Simulation summary

orthorhombic ZnPt3O4 (space group Cmmm), (021)-oriented surface; r²SCAN; ionization potential: 5.25 eV
BeTe (space group F-43m), (110) surface; r²SCAN+rVV10; ionization potential: 5.48 eV
orthorhombic SrTe (space group Cmcm), (010)-oriented surface; r²SCAN+rVV10; ionization potential: 4.14 eV
orthorhombic MgScZrN3 (space group Cmcm), (010)-oriented surface; r²SCAN; ionization potential: 3.87 eV
monoclinic BeB4O6(OH)2 (space group P21), (100)-oriented surface; r²SCAN; ionization potential: 8.72 eV
HgBeTe2 (space group Pna21), (210) surface; r²SCAN+rVV10; ionization potential: 5.37 eV
tetragonal Ca2SnS4 (space group P-4), (001)-oriented surface; r²SCAN+rVV10; ionization potential: 6.03 eV
Ba(IO3)2 (space group P-3), (01-11) surface; r²SCAN; ionization potential: 6.77 eV
Bi2Mg8Te5 (space group C2), (30-1) surface; r²SCAN+rVV10; ionization potential: 5.08 eV
ZrSnS3 (space group Pnma), (001) surface; r²SCAN; ionization potential: 5.78 eV
Be2Sn2As3P (space group C2), (101) surface; r²SCAN+rVV10; ionization potential: 5.21 eV
tetragonal Pt8CrO4(SO4)7 (space group P-4), (001)-oriented surface, ISPIN = 1; r²SCAN; ionization potential: 5.07 eV
tetragonal AlPO4 (space group I-4), (110)-oriented surface; r²SCAN; ionization potential: 8.53 eV
monoclinic Cs3BaInSn3 (space group C2/c), (001)-oriented surface; r²SCAN; ionization potential: 1.35 eV
orthorhombic Mg2VO3 (space group Ibam), (001)-oriented surface; r²SCAN+U; ionization potential: 2.13 eV
brannerite-type MnV2O6 (space group C2/m), (10-1)-oriented surface; r²SCAN+U; ionization potential: 6.61 eV